Calculated properties

HfO$_{2}$ + 6.25 at.% Al (cation basis), orthorhombic Pbca, antipolar, with 1.56% of O sites empty to balance the dopant charge, in-plane lattice fixed to the polar phase's (001) plane at +1% biaxial strain, most stable orientation of this phase, one Hf$_{30}$Al$_{2}$O$_{63}$ special quasirandom structure | DFT-LDA (remark: not checked against measurements) | shortest edge of the pseudocubic cell 4.896 Å | middle edge of the pseudocubic cell 5.008 Å | longest edge of the pseudocubic cell 5.218 Å
tetragonal (P42/nmc) phase of HfO$_{2}$ doped with Sr on 3.12% of cation sites, with 1.56% of the O sites vacant for charge compensation, in-plane lattice fixed to the polar phase's (111) plane at +2% biaxial strain, most stable orientation of this phase, one Hf$_{31}$SrO$_{63}$ special quasirandom structure | DFT (PBEsol) (remark: not checked against measurements; the tetragonal cell is distorted, and is tetragonal only on average) | shortest edge of the pseudocubic cell 5.083 Å | middle edge of the pseudocubic cell 5.099 Å | longest edge of the pseudocubic cell 5.212 Å
antipolar orthorhombic (Pbca) Hf0.5Zr0.5O2 with Al on 3.12% of the cation sites and Ta on 3.12% of the cation sites, stress-free, one quasi-random Hf15Zr15AlTaO64 cell | DFT (PBEsol) (remark: not checked against measurements) | shortest edge of the pseudocubic cell 4.994 Å | middle edge of the pseudocubic cell 5.046 Å | longest edge of the pseudocubic cell 5.214 Å
vacancy-compensated Ca-doped ZrO$_{2}$ (monoclinic, P21/c) with 6.25% Ca on cation sites and 3.12% vacancies on O sites, zero stress, one Zr$_{30}$Ca$_{2}$O$_{62}$ special quasirandom structure (SQS) | DFT (r2SCAN) (remark: not checked against measurements) | shortest edge of the pseudocubic cell 5.181 Å | middle edge of the pseudocubic cell 5.205 Å | longest edge of the pseudocubic cell 5.356 Å
tetragonal P42/nmc HfO$_{2}$ with Al and Ta substituting 3.12% and 3.12% of the cations, respectively, zero stress, one Hf$_{30}$AlTaO$_{64}$ special quasirandom structure (SQS) | hybrid DFT (HSE06) (remark: not checked against measurements; the tetragonal cell is distorted, and is tetragonal only on average) | shortest edge of the pseudocubic cell 5.061 Å | middle edge of the pseudocubic cell 5.091 Å | longest edge of the pseudocubic cell 5.242 Å
monoclinic (P21/c) ZrO2 with Ga on 12.5% of the cation sites and Ta on 12.5% of the cation sites, stress-free, one quasi-random Zr24Ga4Ta4O64 cell | DFT (PBEsol) (remark: not checked against measurements) | shortest edge of the pseudocubic cell 5.079 Å | middle edge of the pseudocubic cell 5.121 Å | longest edge of the pseudocubic cell 5.298 Å
polar orthorhombic (Pca21) HfO$_{2}$, lattice-matched to the polar phase's (001) plane under -3% biaxial strain, in its own preferred orientation by energy | DFT (PBEsol) (remark: not checked against measurements) | shortest edge of the pseudocubic cell 4.867 Å | middle edge of the pseudocubic cell 5.071 Å | longest edge of the pseudocubic cell 5.282 Å
monoclinic (P21/c) ZrO2, clamped to the polar phase's (111) plane at +2% biaxial strain, in its own lowest orientation | DFT (r2SCAN) (remark: not checked against measurements) | shortest edge of the pseudocubic cell 4.986 Å | middle edge of the pseudocubic cell 5.151 Å | longest edge of the pseudocubic cell 5.352 Å
polar orthorhombic (Pca21) Hf$_{0.5}$Zr$_{0.5}$O$_{2}$ with Sc on 6.25% of the cation sites and compensating vacancies on 1.56% of the O sites, in-plane lattice fixed to the polar phase's (111) plane at 0% biaxial strain, most stable orientation of this phase, one Hf$_{15}$Zr$_{15}$Sc$_{2}$O$_{63}$ special quasirandom structure | DFT (r2SCAN) (remark: not checked against measurements) | shortest edge of the pseudocubic cell 5.058 Å | middle edge of the pseudocubic cell 5.087 Å | longest edge of the pseudocubic cell 5.253 Å
P42/nmc tetragonal Hf$_{0.5}$Zr$_{0.5}$O$_{2}$ containing 18.8% germanium on the metal sites, zero stress, one Hf$_{13}$Zr$_{13}$Ge$_{6}$O$_{64}$ special quasirandom structure (SQS) | hybrid DFT (HSE06) (remark: not checked against measurements; the tetragonal cell is distorted, and is tetragonal only on average) | shortest edge of the pseudocubic cell 4.993 Å | middle edge of the pseudocubic cell 5.046 Å | longest edge of the pseudocubic cell 5.285 Å
vacancy-compensated Ba-doped Hf$_{0.5}$Zr$_{0.5}$O$_{2}$ (monoclinic, P21/c) with 9.38% Ba on cation sites and 4.69% vacancies on O sites, zero stress, one Zr$_{15}$Hf$_{14}$Ba$_{3}$O$_{61}$ special quasirandom structure (SQS) | DFT-LDA (remark: not checked against measurements) | shortest edge of the pseudocubic cell 5.113 Å | middle edge of the pseudocubic cell 5.218 Å | longest edge of the pseudocubic cell 5.257 Å
monoclinic HfO$_{2}$, space group P21/c, with In on 3.12% and Nb on 3.12% of cation sites, zero stress, one Hf$_{30}$InNbO$_{64}$ special quasirandom structure (SQS) | hybrid DFT (HSE06) (remark: not checked against measurements) | shortest edge of the pseudocubic cell 5.125 Å | middle edge of the pseudocubic cell 5.170 Å | longest edge of the pseudocubic cell 5.303 Å
P42/nmc tetragonal Hf$_{0.25}$Zr$_{0.75}$O$_{2}$ containing 3.12% cerium on the metal sites, zero stress, one Zr$_{24}$Hf$_{7}$CeO$_{64}$ special quasirandom structure (SQS) | DFT (r2SCAN) | shortest edge of the pseudocubic cell 5.096 Å | middle edge of the pseudocubic cell 5.097 Å | longest edge of the pseudocubic cell 5.230 Å
polar orthorhombic (Pca21) Hf$_{0.5}$Zr$_{0.5}$O$_{2}$ with Y on 6.25% of the cation sites and compensating vacancies on 1.56% of the O sites, in-plane lattice fixed to the polar phase's (001) plane at +3% biaxial strain, most stable orientation of this phase, one Hf$_{15}$Zr$_{15}$Y$_{2}$O$_{63}$ special quasirandom structure | DFT-LDA (remark: not checked against measurements) | shortest edge of the pseudocubic cell 4.911 Å | middle edge of the pseudocubic cell 5.163 Å | longest edge of the pseudocubic cell 5.363 Å
O-deficient Y-doped monoclinic HfO$_{2}$ (P21/c), 6.25% of cations replaced by Y, 1.56% of O sites vacant to balance the dopant and 3.12% more vacant and uncompensated, zero stress, one Hf$_{30}$Y$_{2}$O$_{61}$ special quasirandom structure (SQS) | DFT (PBEsol) (remark: not checked against measurements) | shortest edge of the pseudocubic cell 5.116 Å | middle edge of the pseudocubic cell 5.187 Å | longest edge of the pseudocubic cell 5.273 Å
tetragonal (P42/nmc) phase of Hf$_{0.5}$Zr$_{0.5}$O$_{2}$ doped with Mn on 3.12% of cation sites, with 1.56% of the O sites vacant for charge compensation, zero stress, one Zr$_{16}$Hf$_{15}$MnO$_{63}$ special quasirandom structure (SQS) | hybrid DFT (HSE06) (remark: not checked against measurements) | shortest edge of the pseudocubic cell 5.072 Å | middle edge of the pseudocubic cell 5.073 Å | longest edge of the pseudocubic cell 5.186 Å
tetragonal (P42/nmc) ZrO2 with Ce on 6.25% of the cation sites, clamped to the polar phase's (001) plane at 0% biaxial strain, in its own lowest orientation, one quasi-random Zr30Ce2O64 cell | DFT-LDA (remark: not checked against measurements) | shortest edge of the pseudocubic cell 5.041 Å | middle edge of the pseudocubic cell 5.043 Å | longest edge of the pseudocubic cell 5.229 Å
vacancy-compensated Sc-doped Hf$_{0.5}$Zr$_{0.5}$O$_{2}$ (monoclinic, P21/c) with 12.5% Sc on cation sites and 3.12% vacancies on O sites, in-plane lattice fixed to the polar phase's (111) plane at +2% biaxial strain, most stable orientation of this phase, one Hf$_{14}$Zr$_{14}$Sc$_{4}$O$_{62}$ special quasirandom structure | DFT-LDA (remark: not checked against measurements) | shortest edge of the pseudocubic cell 4.919 Å | middle edge of the pseudocubic cell 5.042 Å | longest edge of the pseudocubic cell 5.275 Å
Si-substituted Hf$_{0.5}$Zr$_{0.5}$O$_{2}$ (monoclinic, P21/c) with a Si cation fraction of 6.25%, in-plane lattice fixed to the polar phase's (111) plane at +2% biaxial strain, most stable orientation of this phase, one Hf$_{15}$Zr$_{15}$Si$_{2}$O$_{64}$ special quasirandom structure | r2SCAN+rVV10 (remark: not checked against measurements) | shortest edge of the pseudocubic cell 4.958 Å | middle edge of the pseudocubic cell 5.167 Å | longest edge of the pseudocubic cell 5.263 Å
monoclinic (P21/c) ZrO2 with Yb on 12.5% of the cation sites and compensating vacancies on 3.12% of the O sites, stress-free, one quasi-random Zr28Yb4O62 cell | DFT (PBEsol) (remark: not checked against measurements) | shortest edge of the pseudocubic cell 5.168 Å | middle edge of the pseudocubic cell 5.227 Å | longest edge of the pseudocubic cell 5.306 Å
monoclinic (P21/c) Hf0.5Zr0.5O2 with Ti on 6.25% of the cation sites, clamped to the polar phase's (001) plane at +2% biaxial strain, in its own lowest orientation, one quasi-random Hf15Zr15Ti2O64 cell | r2SCAN+rVV10 (remark: not checked against measurements) | shortest edge of the pseudocubic cell 5.116 Å | middle edge of the pseudocubic cell 5.119 Å | longest edge of the pseudocubic cell 5.348 Å
antipolar orthorhombic (Pbca) ZrO2 with Lu on 3.12% of the cation sites and Nb on 3.12% of the cation sites, stress-free, one quasi-random Zr30LuNbO64 cell | DFT-LDA (remark: not checked against measurements) | shortest edge of the pseudocubic cell 4.985 Å | middle edge of the pseudocubic cell 5.031 Å | longest edge of the pseudocubic cell 5.210 Å
polar orthorhombic (Pca21) Hf$_{0.5}$Zr$_{0.5}$O$_{2}$ with Ce on 6.25% of the cation sites, in-plane lattice fixed to the polar phase's (111) plane at -3% biaxial strain, most stable orientation of this phase, one Hf$_{15}$Zr$_{15}$Ce$_{2}$O$_{64}$ special quasirandom structure | r2SCAN+rVV10 (remark: not checked against measurements) | shortest edge of the pseudocubic cell 5.030 Å | middle edge of the pseudocubic cell 5.048 Å | longest edge of the pseudocubic cell 5.194 Å
tetragonal P42/nmc HfO$_{2}$ with Nb substituting 3.12% of the cation sites and N substituting 1.56% of the anion sites, zero stress, one Hf$_{31}$NbO$_{63}$N special quasirandom structure (SQS) | DFT (r2SCAN) (remark: not checked against measurements; the tetragonal cell has distorted in this method) | shortest edge of the pseudocubic cell 5.066 Å | middle edge of the pseudocubic cell 5.087 Å | longest edge of the pseudocubic cell 5.215 Å
antipolar orthorhombic (Pbca) ZrO2 with Dy on 18.8% of the cation sites and compensating vacancies on 4.69% of the O sites, stress-free, one quasi-random Zr26Dy6O61 cell | DFT (r2SCAN) (remark: not checked against measurements; the antipolar phase is strongly distorted; a more distorted form of the stress-free antipolar phase is lower) | shortest edge of the pseudocubic cell 5.115 Å | middle edge of the pseudocubic cell 5.177 Å | longest edge of the pseudocubic cell 5.274 Å
monoclinic (P21/c) HfO2 with In on 6.25% of the cation sites and compensating vacancies on 1.56% of the O sites, clamped to the polar phase's (111) plane at -2% biaxial strain, in its own lowest orientation, one quasi-random Hf30In2O63 cell | r2SCAN+rVV10 (remark: not checked against measurements; the monoclinic phase is strongly distorted) | shortest edge of the pseudocubic cell 5.028 Å | middle edge of the pseudocubic cell 5.143 Å | longest edge of the pseudocubic cell 5.337 Å
ZrO$_{2}$ + 6.25 at.% Sc (cation basis), orthorhombic Pbca, antipolar, with 1.56% of O sites empty to balance the dopant charge, in-plane lattice fixed to the polar phase's (111) plane at -2% biaxial strain, most stable orientation of this phase, one Zr$_{30}$Sc$_{2}$O$_{63}$ special quasirandom structure | r2SCAN+rVV10 (remark: not checked against measurements) | shortest edge of the pseudocubic cell 5.008 Å | middle edge of the pseudocubic cell 5.057 Å | longest edge of the pseudocubic cell 5.212 Å
HfO$_{2}$:N in the monoclinic P21/c phase, N on 9.38% of the anion sublattice, compensating V_O on 4.69% of sites, Hf$_{32}$O$_{55}$N$_{6}$ periodic cell, no epitaxial constraint, relaxed lattice | DFT (r2SCAN) (remark: not checked against measurements) | shortest edge of the pseudocubic cell 5.124 Å | middle edge of the pseudocubic cell 5.162 Å | longest edge of the pseudocubic cell 5.286 Å
antipolar Pbca-ZrO$_{2}$ with 6.25% of the host cations replaced by yttrium and 6.25% by niobium, zero stress, one Zr$_{28}$Y$_{2}$Nb$_{2}$O$_{64}$ special quasirandom structure (SQS) | DFT (r2SCAN) (remark: not checked against measurements) | shortest edge of the pseudocubic cell 5.053 Å | middle edge of the pseudocubic cell 5.106 Å | longest edge of the pseudocubic cell 5.272 Å
monoclinic Hf$_{0.5}$Zr$_{0.5}$O$_{2}$, space group P21/c, in-plane lattice fixed to the polar phase's (111) plane at +3% biaxial strain, most stable orientation of this phase, one Hf$_{16}$Zr$_{16}$O$_{64}$ special quasirandom structure | DFT-LDA (remark: not checked against measurements) | shortest edge of the pseudocubic cell 4.926 Å | middle edge of the pseudocubic cell 5.085 Å | longest edge of the pseudocubic cell 5.303 Å
tetragonal (P42/nmc) phase of ZrO$_{2}$ doped with Cd on 6.25% of cation sites, with 3.12% of the O sites vacant for charge compensation, zero stress, one Zr$_{30}$Cd$_{2}$O$_{62}$ special quasirandom structure (SQS) | hybrid DFT (HSE06) (remark: not checked against measurements; the tetragonal cell is distorted, and is tetragonal only on average) | shortest edge of the pseudocubic cell 5.110 Å | middle edge of the pseudocubic cell 5.111 Å | longest edge of the pseudocubic cell 5.168 Å
HfO$_{2}$:Zr (antipolar Pbca, 50% of cation sites, adjacent cation planes ⊥ polar-phase b filled sequentially), Hf$_{16}$Zr$_{16}$O$_{64}$ periodic cell, no epitaxial constraint, relaxed lattice | r2SCAN+rVV10 | shortest edge of the pseudocubic cell 5.013 Å | middle edge of the pseudocubic cell 5.065 Å | longest edge of the pseudocubic cell 5.239 Å